Simulation summary

Formula & Symmetry & System & Theory & Result \\
\hline
1T-TiSe$_2$ & - & free-standing 2D crystal, 1L nanosheet & PBE+D3(BJ) & mean nearest-neighbour distance 2.549 Å; thickness d from the bottommost to the topmost atom 3.140 Å; lattice parameter a 3.479 Å \\
Au$_2$CuSn$_3$ & P$\bar{3}$m1 & (10$\bar{1}$0) surface, 11.1 Å slab & PBEsol & mean nearest-neighbour distance 2.671 Å; slab thickness between the outermost nuclei 9.547 Å; closest atom–atom distance 2.589 Å \\
Na$_3$PS$_4$ & - & (001) thin film, thickness ≈ 14 Å, indices referred to the ordered cell, Se substituted for the outermost S & PBEsol & mean nearest-neighbour distance 2.366 Å; thickness d from the bottommost to the topmost atom 13.20 Å; separation between a replacement atom and the closest atom in the rest of the thin film 2.215 Å \\
Mo$_3$TlTe$_3$ & P6$_3$/m & (0001) surface, 11.5 Å slab & PBE & mean nearest-neighbour distance 2.823 Å; slab thickness between the outermost nuclei 9.453 Å; closest atom–atom distance 2.475 Å \\
YZnAsO & P4/nmm & (100) surface, 7.9 Å film & PBE & mean nearest-neighbour distance 2.309 Å; slab thickness between the outermost nuclei 6.137 Å; closest atom–atom distance 2.101 Å \\
wurtzite GaAs & P63mc & (10-10) surface, 6.9 Å film & LDA & mean nearest-neighbour distance 2.395 Å; slab thickness between the outermost nuclei 5.115 Å; closest atom–atom distance 2.360 Å \\
α-Li$_2$O & - & (3 1 1) surface, 12.6 Å slab & PBE & mean nearest-neighbour distance 1.891 Å; slab thickness between the outermost nuclei 11.60 Å; closest atom–atom distance 1.724 Å \\
InAlSb$_2$ & Cm & (0 1 0) surface, 5.7 Å slab & PBE & mean nearest-neighbour distance 2.909 Å; slab thickness between the outermost nuclei 3.542 Å; closest atom–atom distance 2.796 Å \\
monoclinic CoGe & - & (1 0 0) surface, 17.0 Å slab & PBEsol & mean nearest-neighbour distance 2.355 Å; slab thickness between the outermost nuclei 15.76 Å; closest atom–atom distance 2.282 Å \\
Ru$_2$Rh & Cmcm & (0 0 1) surface, 10.7 Å slab & PBEsol & mean nearest-neighbour distance 2.595 Å; slab thickness between the outermost nuclei 8.525 Å; closest atom–atom distance 2.568 Å \\
In$_3$Al$_2$P$_4$Sb & Cm & (0 1 0) surface, 6.2 Å slab & PBEsol & mean nearest-neighbour distance 2.454 Å; slab thickness between the outermost nuclei 5.157 Å; closest atom–atom distance 2.323 Å \\
CoPd & R$\bar{3}$m & (11$\bar{2}$0) surface, 4.0 Å slab & PBE & mean nearest-neighbour distance 2.476 Å; slab thickness between the outermost nuclei 2.725 Å; closest atom–atom distance 2.217 Å \\
Ti$_2$ZrCN$_2$ & I4/mmm & (1 1 0) surface, 4.4 Å slab & r²SCAN & mean nearest-neighbour distance 2.086 Å; slab thickness between the outermost nuclei 2.282 Å; closest atom–atom distance 2.022 Å \\
CuIn$_2$PS$_2$ & I$\bar{4}$m2 & (1 0 0) surface, 6.0 Å slab & PBEsol & mean nearest-neighbour distance 2.373 Å; slab thickness between the outermost nuclei 4.623 Å; closest atom–atom distance 2.225 Å \\
anatase-type ZrO$_2$ & I4$_1$/amd & (1 1 0) surface, 8.5 Å slab & PBEsol & mean nearest-neighbour distance 1.984 Å; slab thickness between the outermost nuclei 7.353 Å; closest atom–atom distance 1.933 Å \\
FeCoB$_2$ & I$\bar{4}$m2 & (1 0 0) surface, 5.8 Å slab & PBEsol & mean nearest-neighbour distance 1.910 Å; slab thickness between the outermost nuclei 4.316 Å; closest atom–atom distance 1.754 Å \\